Compound, Symmetry, System, Theory, Result
tetradymite-type Sb2SeTe2, R-3m, -1% biaxial strain in the (11-20) plane, rev-vdW-DF2, "energy relative to the unstrained cell 1.466 meV/atom; mean in-plane stress, positive in tension -0.764 GPa"
Cr₂PdTe₄, #12, lattice parameters set to PdTi₂Te₄ values, r²SCAN, net magnetic moment 0.86 μB per atom